Simulation summary

| crystal | system | method | remark | result |
|---|---|---|---|---|
| clean TiN(100) surface | Cl atom (bonded to Si, and to Ti of the surface; Cl-Si 2.12 Å, Cl-surface Ti 2.77 Å) of intact adsorbed Si(nPr)Cl3, coverage = 0.86/nm2 | RPBE ΔSCF on r2SCAN+rVV10 geometries | its lab check passed, but had no case like this; at best metastable, as a reacted form is lower; a bond of the surface opens | Cl 2p3/2 BE (vs. EF, one-point calibration to experiment) 200.40 eV |
| bare (0001)-oriented ruthenium surface | Cl atom (in Cl2Mo; bonded to Mo, and to Ru of the surface; one of 2 alike) of the adsorbed product of the step MoCl3* → MoCl2* + Cl* (earlier: MoCl5 dissociates at its bond to Cl, then the fragment gives Cl to the face), coverage = 0.99/nm2 | PBEsol ΔSCF on r2SCAN+rVV10 geometries | its lab check passed, but had no case like this; the product may have lower forms | Cl 2p3/2 BE (vs. EF, one-point calibration to experiment) 198.78 eV |
| bare TiSi₂ (001) substrate (C54 phase) | Cl atom (in ClMoO2; bonded to Mo, and to Ti of the surface) of reacted MoO2Cl2 (split into ClMoO2 (on Si and Ti) and Cl (on Ti)), coverage = 0.64/nm2 | PBEsol ΔSCF on r2SCAN+rVV10 geometries | its lab check passed, but had no case like this; the thin slab distorts; the surface is metastable, as it has a lower form; other products may be lower | Cl 2p3/2 BE (vs. EF, one-point calibration to experiment) 199.19 eV |
| bare NiSi(010), in the setting Pnma, whose b is the shortest axis | Cl atom (bonded to Si of the surface; one of 2 alike) of reacted SOCl2 (split into OS (on Ni and Si) and 2 × Cl (on Si)), coverage 0.89 per nm² | PBEsol ΔSCF on r2SCAN+rVV10 geometries | its lab check passed, but had no case like this; the thin slab distorts; the surface is metastable, as it has a lower form; other products may be lower | Cl 2p3/2 BE (vs. EF, one-point calibration to experiment) 198.46 eV |
| bare (111)-oriented rhodium surface | Cl atom (bonded to Ti, and to Rh of the surface; one of 2 alike) of intact adsorbed TiCl4, coverage = 1.01/nm2 | RPBE ΔSCF on r2SCAN+rVV10 geometries | its lab check passed, but had no case like this | Cl 2p3/2 BE (vs. EF, one-point calibration to experiment) 198.40 eV |
| Ir(111), with a quarter layer of O in fcc hollows (2×2) | Cl atom (in Cl2Si; bonded to Si) of reacted Si2Cl6 (split into Cl2Si (on Ir and O), Cl3OSi (with O from the slab, on Ir) and Cl (on Ir)), coverage 0.98 per nm² | r2SCAN ΔSCF on r2SCAN+rVV10 geometries | its lab check passed, but had no case like this; other products may be lower | Cl 2p3/2 BE (vs. EF, one-point calibration to experiment) 198.74 eV |
| bare (101̄0) face of beta-Si₃N₄ | Cl atom (in Cl2Hf; bonded to Hf) of reacted HfCl4 (split into Cl2Hf (on N and Si) and 2 × Cl (on Si)), coverage = 0.76/nm2 | PBEsol ΔSCF on r2SCAN+rVV10 geometries | its lab check passed, but had no case like this; other products may be lower | Cl 2p3/2 binding energy (referenced to the vacuum level of the adsorbate-free surface, calibrated to one measured line) 205.07 eV |
| H-terminated 4H-SiC(0001) (one H per surface Si) | Cl atom (in Cl3Hf; bonded to Hf; Cl-Hf 2.29 Å; one of 2 alike) of the adsorbed product of the step Si-H* + HfCl4 → Si-HfCl3* + HCl, coverage = 1.02/nm2 | HSE06 ΔSCF on r2SCAN+rVV10 geometries | its lab check passed, but had no case like this; the product may have lower forms | Cl 2p3/2 binding energy (referenced to the vacuum level of the adsorbate-free surface, calibrated to one measured line) 204.55 eV |
| a-InGaZnO₄ (6.9 OH/nm²) | Cl atom (in Cl4Ta; bonded to Ta; accepting an H bond from O; one of 2 alike) of reacted TaCl5 (split into Cl4Ta (on In and O) and Cl (on Ga)), coverage = 0.86/nm2 | HSE06 ΔSCF on r2SCAN+rVV10 geometries | its lab check passed, but had no case like this; one small patch, and a learned potential made the glass; the surface is metastable, as it has a lower form; other products may be lower | Cl 2p3/2 binding energy (referenced to the vacuum level of the adsorbate-free surface, calibrated to one measured line) 203.59 eV |
| bare Co(0001) | Cl atom (bonded to 3 Co of the surface) of the adsorbed product of the step HfCl4 → HfCl3* + Cl*, coverage 1.19 per nm² | PBEsol ΔSCF on r2SCAN+rVV10 geometries | its lab check passed, but had no case like this; the product may have lower forms | Cl 2p3/2 BE (vs. EF, one-point calibration to experiment) 198.70 eV |
| bare W(110) | Cl atom (in Cl4Ta; bonded to Ta, and to W of the surface; one of 3 alike) of reacted TaCl5 (split into Cl4Ta (on W) and Cl (on W)), coverage 0.88 per nm² | RPBE ΔSCF on r2SCAN+rVV10 geometries | its lab check passed, but had no case like this; other products may be lower | Cl 2p3/2 BE (vs. EF, one-point calibration to experiment) 198.99 eV |
| Si(100)-(2×1), with one NH2 and one H on each dimer, and every NH2 on the same side of the row | Cl atom (in ClMoO2; bonded to Mo) of the adsorbed product of the step N-H* + MoO2Cl2 → N-MoO2Cl* + HCl, coverage 0.85 per nm² | HSE06 ΔSCF on r2SCAN+rVV10 geometries | its lab check passed, but had no case like this; the product may have lower forms; less sure, as electrons probably drifted into a level that the hole pulls down | Cl 2p3/2 binding energy (referenced to the vacuum level of the adsorbate-free surface, calibrated to one measured line) 203.75 eV |
| clean MgO(100) surface | Cl atom (bonded to Si, and to Mg of the surface; one of 4 alike) of intact adsorbed SiCl4, coverage = 0.71/nm2 | r2SCAN ΔSCF on r2SCAN+rVV10 geometries | its lab check passed, but had no case like this; a bond of the surface opens | Cl 2p3/2 binding energy (referenced to the vacuum level of the adsorbate-free surface, calibrated to one measured line) 203.88 eV |
| AlN(10-10), with one OH on each top Al and one H on each top N | Cl atom (bonded to Hf; one of 4 alike) of intact adsorbed HfCl4, coverage 1.08 per nm² | r2SCAN ΔSCF on r2SCAN+rVV10 geometries | its lab check passed, but had no case like this; the surface is metastable, as it has a lower form | Cl 2p3/2 binding energy (referenced to the vacuum level of the adsorbate-free surface, calibrated to one measured line) 203.18 eV |
| a-SiO₂ (4.1 OH/nm²) | Cl atom (in Cl2Si; bonded to Si; one of 2 alike) of reacted SiCl2 (inserted into a surface Si-O bond), coverage = 0.69/nm2 | r2SCAN ΔSCF on r2SCAN+rVV10 geometries | its lab check passed, but had no case like this; one small patch, and a learned potential made the glass; the surface is metastable, as it has a lower form; other products may be lower | Cl 2p3/2 binding energy (referenced to the vacuum level of the adsorbate-free surface, calibrated to one measured line) 205.53 eV |
| clean (101)-oriented anatase-type TiO₂ surface | Cl atom (bonded to Mo, and to Ti of the surface) of intact adsorbed MoO2Cl2, coverage = 0.86/nm2 | r2SCAN ΔSCF on r2SCAN+rVV10 geometries | its lab check passed, but had no case like this; partly dissociated, with a bond stretched by over 18% | Cl 2p3/2 binding energy (referenced to the vacuum level of the adsorbate-free surface, calibrated to one measured line) 203.68 eV |